Calculated properties

Within r2SCAN, Er3Ag3Ga8 in #71 is found to have a density ρ of 8.91 g/cc, a decomposition energy ΔEd (compound minus competing phases) of -8 meV/atom and a DOS at EF of 0.19 per eV per atom.
Li6OsN4 in #137 (spin polarization neglected) was studied in r2SCAN, where its density ρ equals 4.49 g/cc, its atomization energy per atom equals 3.85 eV atom⁻¹ and its DOS at EF equals 0.079 per eV per atom.
Ti6Fe7Al17 in #225 was studied in r2SCAN, where its density ρ equals 4.45 g/cc, its atomization energy per atom equals 4.44 eV atom⁻¹ and its DOS at EF equals 0.397 per eV per atom.
Within r2SCAN, CuPS in #60 is found to have a density ρ of 4.05 g/cc, a decomposition energy ΔEd (compound minus competing phases) of 4 meV/atom and an atomization energy per atom of 3.71 eV atom⁻¹.